DFT results

Compound & Space group & Case & Method & Remark & Result \\
\hline
monoclinic Ba$_{3}$AlGaGeSi & Cc & - & DFT-r2SCAN & - & N(E) within ~0.4 eV of E$_{F}$ 0.395 states/eV per atom; energy of mixing ΔE$_{mix}$ (reference states: Ba$_{3}$Al$_{2}$GeSi and Ba$_{3}$Ga$_{2}$GeSi, both in space group C2/c) -2.973 meV/atom \\
tetragonal Hf$_{2}$RhAu$_{3}$ & P4mm & - & DFT-r2SCAN & - & N(E) within ~0.4 eV of E$_{F}$ 0.411 states/eV per atom \\
orthorhombic Sr$_{2}$Mn$_{2}$O$_{5}$ & Pbam & Ti atom occupying a Mn lattice site (Ti$_{Mn}$), site fraction 1/8 & DFT-PBEsol & not the ground state; doubtful: the moment doesn't fit the electron count, so bands are partly filled on this k-mesh & N(E) within ~0.4 eV of E$_{F}$ 0.200 states/eV per atom; spin polarisation near the Fermi level -24.67 %; total magnetization of the cell 28.9 μ_B; largest on-site spin moment 3.381 μ_B \\
CaPt2O4 & P42/mmc & Pb substituting for Pt, 1 in 8 & DFT-HSE06 & - & N(E) within ~0.4 eV of E$_{F}$ 0.422 states/eV per atom \\
trigonal Co$_{2}$PtCu$_{4}$Al$_{3}$ & P3m1 & neutral Cu-on-Co antisite (Cu$_{Co}$) (11-fold site), simulation box of 30 atoms & DFT-r2SCAN & - & N(E) within ~0.4 eV of E$_{F}$ 0.449 states/eV per atom; spin polarisation near the Fermi level -19.80 %; total magnetization of the cell 8.383 μ_B; largest on-site spin moment 1.832 μ_B \\
cubic Ti$_{2}$CrIr & Fm$\bar{3}$m & vanadium atom occupying a Cr lattice site, with 12.5% vanadium & r2SCAN+rVV10 & - & N(E) within ~0.4 eV of E$_{F}$ 0.617 states/eV per atom; spin polarisation near the Fermi level -72.67 %; total magnetization of the cell 7.684 μ_B; largest on-site spin moment 2.152 μ_B \\
tetragonal Sr$_{2}$Pt$_{4}$NiGe$_{3}$ & P$\bar{4}$m2 & Ga atom occupying a Pt lattice site (Ga$_{Pt}$) (site 2 of 3), with 6.25% gallium & DFT-PBEsol & - & N(E) within ~0.4 eV of E$_{F}$ 0.681 states/eV per atom \\
tetragonal CsNaSb & I4/mmm & Bi atom occupying a Sb lattice site (Bi$_{Sb}$), site fraction 1/10 & DFT-PBEsol & - & N(E) within ~0.4 eV of E$_{F}$ 0.262 states/eV per atom \\
orthorhombic La$_{2}$Rh$_{3}$Co$_{2}$B$_{4}$ & Fmmm & neutral La-site vacancy (V$_{La}$), simulation box of 33 atoms & vdW-DF-cx & - & N(E) within ~0.4 eV of E$_{F}$ 0.329 states/eV per atom \\
orthorhombic Ge$_{5}$SiC & Imm2 & In atom occupying a Ge lattice site (In$_{Ge}$) (site 7 of 10), with 10% indium & DFT-PBEsol & doubtful & N(E) within ~0.4 eV of E$_{F}$ 0.178 states/eV per atom \\
Y2Pt2Pd4B & I4/mmm & - & HISS & - & N(E) within ~0.4 eV of E$_{F}$ 0.284 states/eV per atom \\
rhombohedral Pd$_{2}$Se$_{3}$ & R$\bar{3}$c & neutral Se-on-Pd antisite (Se$_{Pd}$), simulation box of 30 atoms & DFT-HSE06 & - & N(E) within ~0.4 eV of E$_{F}$ 0.406 states/eV per atom \\
Cs2Mo3As3 & P-6m2 & Ge substituting for As (site 2 of 2), 1 in 12 & BEEF-vdW & - & N(E) within ~0.4 eV of E$_{F}$ 0.572 states/eV per atom \\
orthorhombic Ca$_{2}$Cu$_{3}$Zn & Fmmm & La atom occupying a Ca lattice site (La$_{Ca}$) (next to 10 Cu and 2 Zn), site fraction 1/12 & DFT-PBEsol & - & N(E) within ~0.4 eV of E$_{F}$ 0.510 states/eV per atom \\
monoclinic CaCu$_{12}$ & C2/m & neutral C interstitial (C$_{i}$), simulation box of 26 atoms & DFT-HSE06 & - & N(E) within ~0.4 eV of E$_{F}$ 0.250 states/eV per atom \\
cubic YB$_{6}$ & Pm$\bar{3}$m & Er atom occupying an Y lattice site (Er$_{Y}$), site fraction 1/4 & DFT-HSE06 & - & N(E) within ~0.4 eV of E$_{F}$ 0.215 states/eV per atom; spin polarisation near the Fermi level -54.46 %; total magnetization of the cell 2.316 μ_B; largest on-site spin moment 2.482 μ_B \\